Computed values

PBEsol on r2SCAN geometries run on TiN(100), N→O substituted (1.4 nm⁻²), from the bare surface, recoil ejection of O from the surface, 0.71 nm² slab at 0 K, O launched along the outward normal from 0.14 Å below the top atom, 5 bonds to substrate Ti (remark: not checked against measurements) finished: energy to remove a neutral O atom to infinity without relaxation = 8.30 eV